Computed values

Ti2W (space group I4/mmm), neutral B interstitial, 27-atom cell / mBEEF / density of states within about 0.4 eV of the Fermi level: 1.275 states/eV per atom
Ge5S2Se2Te (010) (space group Cm), 5.9 Å thin film / rev-vdW-DF2 / electron affinity: 4.01 eV
rubidium lithium indium fluoride (Rb2LiInF6) (space group Fm-3m), Sr_Rb center, 1 of 8 replaced / r²SCAN / substitution energy: -0.06 eV
lead cadmium tin sulfide (Pb3CdSnS5) (space group R3m) / MACE-MPA-0 (machine-learned potential) / lowest optical phonon at the zone centre (negative if imaginary): 28.30 cm⁻¹
Ba2Ag (space group P31m), neutral Ag vacancy (site 1 of 2), 27-atom cell / GGA-PBEsol / density of states within about 0.4 eV of the Fermi level: 1.159 states/eV per atom
MnAlTe4 (space group P2/m), sheet, 2 layers / r²SCAN+rVV10 (remark: doubtful) / density of states within about 0.2 eV of the Fermi level: 0.405 states/eV per atom
SrZrTeO6 (space group P312), v_O× center, periodic cell with 27 atoms / GGA-PBEsol / calculated widest gap near the Fermi level: 2.123 eV / calculated gap between filled and empty levels: 2.123 eV
Li2HCl (space group R-3m) / PET-OMat-S+D3(BJ) (machine-learned potential) / lowest optical phonon at the zone centre (negative if imaginary): 225.8 cm⁻¹
bismuth tantalum oxide (Bi3TaO7) (space group C2221) / r²SCAN / lattice constant a: 7.875 Å / lattice constant b: 10.93 Å / lattice constant c: 7.608 Å
Rb2TeN2 (space group C2/c), v_Te× center, periodic cell with 30 atoms / HLE17 / net spin moment of the cell: 2 μB / largest spin moment on one atom: 0.178 μB
intermetallic ScPt3Al2 (10-10) (space group P63/mmc), 7.4 Å thin film / r²SCAN+SOC / work function: 4.55 eV
Sc2AgAuSn2S8 (space group Imm2) / TPSSh / calculated band gap: 0.68 eV
Cd3AlGa2As3Se3 (space group Cm) / r²SCAN / electron effective mass: 0.07 electron masses
GdSeO3Cl (010) (space group Pnma), 7.0 Å thin film / HSE / electron affinity: 2.32 eV
intermetallic RhPt4Al5 (101) (space group P4/m), 5.6 Å thin film / r²SCAN+SOC / work function: 4.52 eV
zirconium tin nitride (Zr3SnN) (space group Cmcm), (100) face, 3.4 Å thin film / HSE (remark: doubtful: it includes the strain energy of another functional's geometry) / surface energy: 1.76 J/m²